## AgZrHfMg (No. 99)
HSE06 results
computed energy gap: 0.0 eV

## W3TaSe6Te2 (No. 25)
rVV10 results
density of states within about 0.4 eV of the Fermi energy: 0.290 states/eV per atom
isotropic shear modulus μ (Hill approximation): 29.10 GPa
polycrystalline Young's modulus (Hill): 72.46 GPa
Poisson's ratio (Hill): 0.245

## Ca2SrBa3 (110) (No. 123), film 13.2 angstroms in thickness
r2SCAN results
mean nearest-neighbour (NN) spacing: 4.018 angstrom
slab thickness between the outermost nuclei: 10.63 angstrom
minimum interatomic distance: 3.949 angstrom

## A15 IrNb3
HISS results
density of states within about 0.4 eV of the Fermi energy: 0.394 states/eV per atom